First-principles data

Compound, Symmetry, Method, Remark, Theoretical bandgap [eV], experiment
Mg2SnSe4, I-4, HSE06, -, 2.3, -
ZnSb2O4, P42/mbc, HSE06, -, 3.6, -
orthorhombic neodymium ferrite, -, r2SCAN+U, 4f levels left out, 2.7, optical gap 2.06 eV (orthorhombic)
phenakite-type LiZnAsO4, -, HSE06, -, 5.2, -